compound, symmetry, system, method, remark, result, experiment
CuIn3, Immm, -, LDA, -, calculated energy band gap 0.00 eV, -
ScInAlGaN4, Imma, "under biaxial strain of +1.6% in the (010) plane, other dimensions fixed", PBEsol, -, strain energy E_s 8.227 meV per atom; direction-averaged in-plane stress σ_ip (positive for tension) 7.956 GPa, -
Sr2TaSnO6, P4/mmm, at 4.5 GPa, PBE, doubtful, smallest first-neighbour distance of oxygen 1.958 Å; maximum distance from O to its first-shell neighbors 2.155 Å, -
Au2Cl3, R-3c, -, LDA, -, mass density 7.763 g cm⁻³; mean nearest-neighbour distance 2.569 Å; unit-cell edge length a 6.615 Å; unit cell dimension c 16.94 Å; ⟨d⟩ from the Au site to its 6 NNs 2.620 Å, -
Li2Mn6HgO12, P-3, -, PBE+U, -, volume per atom 10.4 Å^3/atom, -
Mn2PCl, R-3m, under 1.5 GPa pressure, PBE, -, maximum local spin moment 3.627 Bohr magnetons, -
Cu2CaSnSe4, I-42m, -, PBEsol, -, bulk modulus 55 GPa, -
ScAuGa, P6_3mc, (0001) in-plane biaxial strain of +1.6%, AM05, -, density of electronic states g(E) within roughly 0.2 eV on either side of the Fermi level 0.694 states/eV per atom, -
PtFe, Pm-3m, -, r2SCAN, not the ground state, density of electronic states g(E) within roughly 0.2 eV on either side of the Fermi level 1.088 states/eV per atom; average band velocity magnitude at E_F 3.846 10⁵ m/s; spin polarisation of the electronic states near the Fermi level -73.00 %; maximum local spin moment 3.202 Bohr magnetons, "PtFe (CuAuI type, P4/mmm): ordered moment = 2.8 μB (for Fe, 300 K, atomically ordered)"
Co2ZrSnH6, Amm2, spins ferromagnetic, r2SCAN, -, density of electronic states g(E) within roughly 0.2 eV on either side of the Fermi level 0.159 states/eV per atom; spin polarisation of the electronic states near the Fermi level 38.14 %, -
BiSb5Te6, P3m1, (0001) in-plane biaxial strain of +2.4%, PBE+D3(BJ), -, calculated energy band gap 0.00 eV, -
CdTe, I-4m2, fixed HgTe cell, PBE, doubtful, density of electronic states g(E) within roughly 0.2 eV on either side of the Fermi level 0.352 states/eV per atom, -
Sr2InVS6, Pmm2, under 8 GPa pressure, r2SCAN, -, volume per atom 21.8 Å^3/atom, -
GaBP2, P-4m2, -, PBEsol, -, bulk modulus 117 GPa, -
IrRu3Si4, Pm, -, PBE, -, calculated energy band gap 0.00 eV, -
half-Heusler LiZnAs, -, -, PBEsol, -, volume per atom 17.0 Å^3/atom, -